DFT-r2SCAN predicts that Au4LiPd2 [Immm] has an atomic volume of 16.1 Å3/atom. DFT-PBEsol predicts that an ordered Rb0.5Li0.5Cl(1 0 0) slab [#63] (6.1 Å film) has a CBM depth below vacuum of 1.62 eV. DFT (LDA) predicts that cadmium incorporated on the copper sublattice (Cd_Cu) in hexagonal β-CCuNS (1 in 8) (remark: doubtful: it includes the strain energy of another functional's geometry) has a ΔE_sub of 1.92 eV. rVV10 predicts that a TiV3(1 1 0) slab [#63] (9.9 Å film) has a calculated electronic band gap of 0.00 eV. HSEsol predicts that a Hg2STe2Zn(1 0 0) slab [#119] (10.9 Å film) (remark: doubtful: it includes the strain energy of another functional's geometry) has a surface formation energy of 0.23 J/m². DFT (LDA) gives MoNiTi2 [#123] an electronic density of states near the Fermi level (within about 0.2 eV) of 0.945 states/eV per atom. DFT-PBEsol predicts that a Pd3Te2(1 1 0) slab [#63] (3.7 Å film) has an electron work function of 4.60 eV. DFT-PBEsol gives an Ag4Al3(11-20) slab [#166] (4.3 Å film) an electronic density of states near the Fermi level (within about 0.2 eV) of 0.413 states/eV per atom.